First-principles data

formula & space group & case & method & remark & result \\
\hline
monoclinic HfO2 & P21/c & Li on Hf's site, net spin 0 μB at charge -1 and 1 μB at charge -2, in a metastable form at charge -2 & HSE06 hybrid DFT & one charge is never the lowest (negative U); one vibration describes it poorly; such values missed their lab check & effective vibrational energy ħΩ of the charge -1 state along the -1/-2 configuration coordinate 94 meV; Huang–Rhys factor S for relaxation in charge state -2 from the geometry of charge state -1 110; effective vibrational energy ħΩ of the charge -2 state along the -1/-2 configuration coordinate 35 meV \\
InGaZnO$_4$ & P2/m & indium vacancy, cation-ordered structure, In site coordinated by 6 O, average distance 2.19 Å, total magnetic moment 2 μB for q = -1 and 1 μB for q = -2 & r2SCAN meta-GGA & one charge is never the lowest (negative U); such values missed their lab check & effective vibrational energy ħΩ of the charge -1 state along the -1/-2 configuration coordinate 21 meV; Franck–Condon energy E$_{FC}$ in final charge state -2, from the ground-state geometry of initial charge state -1 0.39 eV; Huang–Rhys factor S for relaxation in charge state -2 from the geometry of charge state -1 8.6; effective vibrational energy ħΩ of the charge -2 state along the -1/-2 configuration coordinate 26 meV; 0 K emission peak width (FWHM) for capture of a CBM electron by the -1 charge state 0.36 eV \\